surface reaction RuHCl(CO)3(ads) + H(ads) → RuCl(CO)3(ads) + H2(ads) on Ru(0001); optB88-vdW//rev-vdW-DF2 (remark: the same calculation in rev-vdW-DF2 missed its lab check; a ligand is bound by another atom than usual; only an estimate, as no saddle converged); activation barrier from the separately adsorbed reactants: 0.89 eV
HI(a) + Cl(a) → HCl(a) + I(a) on Mo(110); r2SCAN+rVV10//rev-vdW-DF2 (remark: the same calculation in rev-vdW-DF2 missed its lab check); activation barrier from the separately adsorbed reactants: 0.22 eV